Calculated properties

With PBEsol, we obtain for the Sr-Pd compound Sr2Pd (I4/mcm) a mean density of states in a window of roughly ±0.2 eV centred on E_F of 0.520 states/eV per atom. Calculations on O substituting for F in Li4HF3 (Pm-3m) (1 in 12) with B3PW91 (remark: doubtful: the k-mesh, or the interpolation on it, may be too coarse) yield a theoretical HOMO-LUMO energy gap ΔE_HL of 0.000 eV. With LDA, we obtain for the cobalt nickel germanide CoNiGe4 (Fmmm) a mean density of states in a window of roughly ±0.4 eV centred on E_F of 0.399 states/eV per atom. Calculations on a neutral Te-on-Se antisite in a sheet of Te2As2Se (60-atom cell) with HSE06 yield a VBM depth below vacuum of 5.17 eV. Calculations on a film, in (010) orientation, of magnesium copper nickel germanide Mg2CuNiGe2 (film thickness ca. 12 Å, Miller indices {001} in the underlying tetragonal lattice, In substitution at the outermost Mg positions) with HSE06 (remark: doubtful) yield a mean density of states in a window of roughly ±0.2 eV centred on E_F of 0.449 states/eV per atom. With HSE06, we obtain for BaSiTe3 (P-1) a mean atomic volume of 37.9 A^3/atom. With PET-OMat-S (machine-learned potential), we obtain for the Ta-Ti-Tl compound TaTi4Tl3 (Cmmm) a mean atomic volume of 19.1 A^3/atom. Calculations on Cd substituting for Ga in Pt4GaSn (P4/mmm) (1 in 4) with HSE06 yield a substitutional energy of 2.17 eV. Calculations on a neutral Ta monovacancy (V_Ta) in tantalum silver sulfide TaAgS2 (P63/mmc) (supercell size: 32 atoms) with r²SCAN yield an average nearest-neighbor outward relaxation at the defect site of -0.026 angstrom and a maximum change in position of a host atom of 0.146 angstrom. Calculations on the (11-20) surface of MgHf2C (R-3m) (8.1 Å film) with r²SCAN yield an average nearest-neighbor distance of 2.418 angstrom, a z_max − z_min of the slab's atomic positions of 6.445 angstrom and a separation of the closest pair of atoms of 2.098 angstrom. Calculations on a (10-10) slab of Sc-Au-Cu-Zn compound Sc3Au2CuZn3 (P-62m) (18.2 Å thick film) with PBEsol yield a mean density of states in a window of roughly ±0.2 eV centred on E_F of 0.763 states/eV per atom. Calculations on a (100) slab of copper germanide Cu8Ge (I4/mmm) (11.4 Å thick film) with r²SCAN (remark: doubtful) yield a mean density of states in a window of roughly ±0.2 eV centred on E_F of 0.285 states/eV per atom. Calculations on a neutral Si monovacancy (V_Si) (site 4 of 9) in ordered Sn0.125Ge0.3125Si0.5625 (P1) (relative to the pure elements, supercell of 32 atoms) with PET-OMat-S (machine-learned potential) yield an energy of formation of 1.33 eV. With WC, we obtain for a (100) slab of Au-Ag-In compound Au2AgIn2 (Pmmn) (9.2 Å thick film) a mean density of states in a window of roughly ±0.2 eV centred on E_F of 0.340 states/eV per atom. Calculations on a film, in (010) orientation, of Ru-Cu-Al compound Ru2CuAl3 (~12 Å thick ({110} of the parent cubic lattice)) with rMS-RPBEl yield a work function φ of 4.69 eV. Calculations on a neutral C monovacancy (V_C) (next to 4 Mo and 2 W) in tungsten molybdenum carbide WMo5C3 (Cm) (supercell size: 36 atoms) with r²SCAN yield a mean density of states in a window of roughly ±0.4 eV centred on E_F of 0.470 states/eV per atom. Calculations on a (100) slab of potassium calcium tin sulfide K2CaSn2S4 (C2/m) (6.5 Å thick film) with WC (remark: doubtful: it includes the strain energy of another functional's geometry) yield a surface energy per unit area of 0.32 J m-2. With r²SCAN, we obtain for ordered Ga0.5Al0.375In0.125As0.75Sb0.25 (Cm) a mean atomic volume of 25.0 A^3/atom. With MACE-MPA-0+D3(BJ) (machine-learned potential), we obtain for the scandium bismuth selenide ScBiSe3 (R3m) a Voigt–Reuss–Hill shear modulus of 20.92 GPa, a Hill Young's modulus E_H of 53.70 GPa, a C11 of 81.52 GPa, a C12 of 27.44 GPa, a C13 of 23.77 GPa and a C33 of 62.53 GPa. With LDA, we obtain for a (010) slab of Ba-Zn-In-Ga compound BaZnInGa2 (Imm2) (11.3 Å thick film) a theoretical energy gap of 0.00 eV. Calculations on a (100) slab of LaMn2SiN (Cmcm) (7.6 Å thick film) with PBEsol+DMFT (remark: not the ground state) yield a theoretical energy gap of 0.00 eV. With HSE06, we obtain for Ag replacing Au (Ag_Au) in Ba-Au-Ga compound Ba5Au2Ga (Fmmm) (1-in-8 replacement) a mean density of states in a window of roughly ±0.4 eV centred on E_F of 0.832 states/eV per atom. Calculations on a neutral Zn monovacancy (V_Zn) (5-fold site) in calcium zinc gallium germanide Ca2Zn3GaGe4 (P-4m2) (relative to the pure elements, supercell of 30 atoms) with r2SCAN+D3(BJ)-ATM yield an energy of formation of 0.40 eV. With PBEsol+SOC, we obtain for the plutonium bromide PuBr3 (P63/m) a largest atomic spin magnetic moment of 4.688 μ_B and a maximum on-site orbital magnetic moment (absolute value) of 3.349 μ_B.